DFT results

HfTiCN [P4/mmm, no. 123], -1.6% uniaxial strain along [001] / DFT (PBEsol) / mean transverse strain: 0.279 %
Ba2FeSnO6 [P4/mmm], -0.75% uniaxial strain along [001] / DFT (PBEsol) / mean transverse strain: 0.196 %
RuMoRbAs2 [I-4m2, no. 119], +0.8% uniaxial strain along [110] / DFT (PBE) / mean transverse strain: -0.314 %
TiNbTaN3 [P-6m2, no. 187], +2% uniaxial strain along [11-20] / DFT (PBE) / mean transverse strain: -0.439 %
Pt3Ni3Sn2 [P-4m2], -0.8% uniaxial strain along [110] / DFT (PBEsol) / mean transverse strain: 0.256 %
AlW6SiC4 [P-6m2, no. 187], +2% uniaxial strain along [1-100] / DFT (PBEsol) / mean transverse strain: -0.615 %
Co2Ir [P3m1, no. 156], +1% uniaxial strain along [1-100] / DFT (PBE) / mean transverse strain: -0.261 %
Pd6AlBBi [P-6, no. 174], -1.2% uniaxial strain along [0001] / DFT (r2SCAN) / mean transverse strain: 0.462 %
alpha-quartz SiO2 [P3221], -3% uniaxial strain along [1-100] / DFT (PBEsol) / mean transverse strain: 0.301 %
LuAu3Al7 [R-3c], -0.5% uniaxial strain along [11-20] / DFT (r2SCAN) / mean transverse strain: 0.138 %
GaCuSSe [P3m1, no. 156], +0.75% uniaxial strain along [0001] / DFT (PBEsol) / mean transverse strain: -0.234 %
ZnCu6Ge [P-6m2, no. 187], +2% uniaxial strain along [0001] / DFT (PBEsol) / mean transverse strain: -0.490 %
Al2PAs [P3m1, no. 156], +1% uniaxial strain along [0001] / DFT-LDA / mean transverse strain: -0.211 %
NiSnAs2 [R3m], -1% uniaxial strain along [11-20] / DFT (PBE) / mean transverse strain: 0.389 %
AlGaIn2O6 [R3, no. 146], -1.5% uniaxial strain along [11-20] / DFT (PBEsol) / mean transverse strain: 0.505 %
GaTlSSe [P-6m2, no. 187], +1% uniaxial strain along [1-100] / PBE+D3(BJ) / mean transverse strain: -0.272 %
Ti3SeS2 [P-6m2, no. 187], -1% uniaxial strain along [0001] / DFT (PBE) / mean transverse strain: 0.298 %
H3TeCCl3 [P21/c, no. 14], +2% uniaxial strain along [010] / r²SCAN+D3(BJ) / mean transverse strain: -0.694 %
NbSi4C5 [I-4m2, no. 119], +1% uniaxial strain along [001] / DFT (PBE) / mean transverse strain: -0.298 %
NbWS3Te [P-6m2, no. 187], -0.8% uniaxial strain along [11-20] / PBE+D3(BJ) / mean transverse strain: 0.183 %
PbSb2O6-type SrSb2O6 [P-31m], -3% uniaxial strain along [0001] / DFT (PBEsol) / mean transverse strain: 0.503 %
BiLi6KO6 [R-3m, no. 166], +1.5% uniaxial strain along [1-100] / DFT (PBE) / mean transverse strain: -0.418 %
ScAgSe2 [I41/amd, no. 141], +2% uniaxial strain along [110] / DFT (PBE) / mean transverse strain: -0.952 %
Ti2CaBaO6 [Imm2, no. 44], -2% uniaxial strain along [100] / DFT (PBE) / mean transverse strain: 0.270 %